Simulation summary

DFT-LDA predicts that the (10-10) surface plane of MgIn<sub>2</sub> in P-62m (4.8 Å film) (remark: doubtful) has a near-Fermi-level density of states (DOS, window half-width ≈ 0.2 eV) of 0.533 states/eV per atom.
r2SCAN meta-GGA gives the (10-11) surface plane of MgCoO<sub>3</sub> in R-3 (8.1 Å film) a surface formation energy of 1.67 J/m^2.
HSE06 hybrid DFT gives Li<sub>2</sub>Ba<sub>2</sub>ZrS<sub>5</sub> in C2/m a computed minimum direct band gap of 2.246 eV.
HSE06 hybrid DFT predicts that MgCdHgS<sub>3</sub> in Cm has a computed maximum bandgap in the neighbourhood of the Fermi energy of 2.008 eV and a computed highest occupied to lowest unoccupied eigenvalue gap of 2.008 eV.
DFT (PBEsol) predicts that ZnAl in P4/mmm has a mean atomic volume of 15.3 A^3/atom.
optB88-vdW gives Ta at the W position in calcium tungsten oxide in I4<sub>1</sub>/amd (1 in 6) a total magnetic moment per cell of 0.999 μB and a highest spin magnetic moment among all atomic sites of 0.178 μB.
DFT (PBEsol) gives LaPdGa in P-6m2 a near-Fermi-level density of states (DOS, window half-width ≈ 0.4 eV) of 0.781 states/eV per atom, a G<sub>H</sub> of 15.44 GPa, a polycrystalline Young's modulus (Hill) of 43.49 GPa, an elastic constant C<sub>11</sub> of 127.3 GPa, an elastic constant C<sub>12</sub> of 108.5 GPa and an elastic constant C<sub>13</sub> of 63.46 GPa.
r2SCAN meta-GGA gives Be at the Mg position in MgHg<sub>2</sub>Zn<sub>2</sub>Se<sub>5</sub> in I-4m2 (1 in 5) a ΔE<sub>sub</sub> of 1.17 eV.
r2SCAN meta-GGA gives TaSi2 in P3112 a unit cell dimension a of 4.781 angstrom and a cell length c of 6.560 angstrom.
r2SCAN meta-GGA gives CaRh<sub>3</sub>Ge<sub>2</sub> in P6/mmm a computed bandgap of 0.00 eV.
r2SCAN meta-GGA predicts that a neutral Ba antisite on the Pd site in BaPdP in P-6m2 (24-atom cell) has a mean radial shift ⟨Δr⟩ of the defect's first neighbours (negative if inward) of 0.372 angstrom and a displacement d<sub>max</sub> of the most displaced host atom of 0.372 angstrom.
HSE06 hybrid DFT gives the (1 1 0) surface plane of MgY<sub>2</sub>Te<sub>4</sub> in C2/m (12.2 Å film) a computed minimum direct band gap of 2.194 eV.
WC predicts that the (11-20) surface of TiNbAl in P63/mmc (9.2 Å film) has a WF of 4.54 eV.
DFT (PBEsol) predicts that Cr substituting for Cd in rock-salt CdS in Fm-3m (1 in 27) (remark: doubtful) has a ΔE<sub>sub</sub> of -0.14 eV.
r2SCAN meta-GGA gives the (001) surface of ReAl12 in Im-3 (7.5 Å film) (remark: doubtful) a WF of 3.96 eV.
r2SCAN meta-GGA gives a neutral V vacancy in MgVSiO5 in Cc (32-atom cell) a mean radial shift ⟨Δr⟩ of the defect's first neighbours (negative if inward) of 0.195 angstrom and a displacement d<sub>max</sub> of the most displaced host atom of 0.714 angstrom.
r2SCAN meta-GGA gives the (1 0 0) surface plane of Pt<sub>7</sub>Ag<sub>4</sub> in C2/m (8.9 Å film) a ⟨d<sub>NN</sub>⟩ of 2.736 angstrom, a film thickness (nucleus to nucleus) of 8.135 angstrom and a shortest interatomic distance of 2.700 angstrom.
DFT (PBEsol) gives Nb<sub>2</sub>RhCo<sub>2</sub> in P4/mbm a near-Fermi-level density of states (DOS, window half-width ≈ 0.4 eV) of 0.904 states/eV per atom.
BEEF-vdW gives the (11-20) surface of Zr10Ga6N in P-31m (8.1 Å film) (remark: doubtful: it includes the strain energy of another functional's geometry) a surface formation energy of 1.86 J/m^2.
PET-MAD-S 1.6+D3(BJ) (machine-learned potential) gives TaNbP<sub>2</sub> in C2 a bulk modulus of 172 GPa.
rVV10 predicts that a neutral Se vacancy (next to 2 Al and 1 P) in AlPSe3 in C2/m (30-atom cell, from the pure elements) (remark: doubtful) has a formation energy E<sub>f</sub> of 1.55 eV.
HSEsol predicts that an ultrathin sheet of ZrSnS<sub>2</sub>Te<sub>2</sub> in Pm (3 layers) has a near-Fermi-level density of states (DOS, window half-width ≈ 0.2 eV) of 0.206 states/eV per atom.
DFT (PBEsol) predicts that Si at the Ga position (2-fold site) in FeGa<sub>5</sub> in I4/mcm (1 in 20) has a unit cell dimension a of 6.282 angstrom, a cell length c of 9.299 angstrom, an average distance from the dopant site to its 2 nearest neighbors of 2.228 angstrom and a change in average atomic volume of -0.912 %.
r2SCAN+D3(BJ)-ATM gives V<sub>2</sub>Ti<sub>2</sub>O<sub>7</sub> in C2/m (remark: doubtful: it includes the strain energy of another functional's geometry) a ΔE<sub>f</sub> of -2.93 eV per atom.